Simulation summary

With DFT-PBEsol, we obtain for B2 NiMn [Pm-3m] a magnetic moment of 2.1 Bohr magnetons per atom.
Calculations on Mo1 S4 Zr1 [P2/m] with r2SCAN+rVV10 yield a magnetic moment of 0.3 Bohr magnetons per atom.
With DFT-r2SCAN, we obtain for GeV2O4 [I212121] a magnetic moment of 0.0 Bohr magnetons per atom.
Calculations on Co1 Fe1 Pt2 [I4̄m2] with DFT-PBEsol yield a magnetic moment of 1.4 Bohr magnetons per atom.
Calculations on Al7 Co4 Cu3 [P3m1] with DFT-r2SCAN yield a magnetic moment of 0.3 Bohr magnetons per atom.
With TPSS, we obtain for L12 MnPt₃ [Pm3̄m] a magnetic moment of 1.1 Bohr magnetons per atom. When it is measured, the saturation moment per atom is 1.03 μB (Cu3Au type, 77 K).
With DFT (LDA), we obtain for C1 Cr1 N1 Ti1 [P4/mmm] (remark: not the ground state) a magnetic moment of 0.4 Bohr magnetons per atom.
Calculations on Mg4 Mn1 O6 [R3̄c] with DFT-r2SCAN yield a magnetic moment of 0.0 Bohr magnetons per atom.
Calculations on Mn1 O3 V1 [R3c] with rev-vdW-DF2 yield a magnetic moment of 0.9 Bohr magnetons per atom.
With DFT-r2SCAN, we obtain for Fe1 La1 O4 Tl1 [Cmme] a magnetic moment of 0.0 Bohr magnetons per atom.
With BLYP, we obtain for Fe1 Ir3 Sn4 [R3] (remark: not the ground state) a magnetic moment of 0.2 Bohr magnetons per atom.
With DFT-PBE, we obtain for Ni4N [R-3m] a magnetic moment of 0.3 Bohr magnetons per atom.
With DFT-PBE, we obtain for Co12 La2 P7 [P6̄] a magnetic moment of 0.3 Bohr magnetons per atom.
Calculations on Mn2 Pd5 Pt1 [P4/mmm] (on the lattice of Mn2PtNi5) with rSCAN yield a magnetic moment of 1.1 Bohr magnetons per atom.
Calculations on Al2 Fe1 La3 O9 [P4/mmm] (-2% biaxial strain in the (110) plane) with DFT-PBEsol yield a magnetic moment of 0.1 Bohr magnetons per atom.
Calculations on Re1 S4 W1 [P6̄m2] with DFT-PBE yield a magnetic moment of 0.1 Bohr magnetons per atom.